Calculated properties

According to RPBE//rev-vdW-DF2, the surface reaction MoO$_2$F_ads → MoO$_2$_ads + F_ads on single-crystal Mo(110) (remark: this method puts whole depositions too far uphill) has a reaction energy (each species adsorbed separately) of 0.30 eV.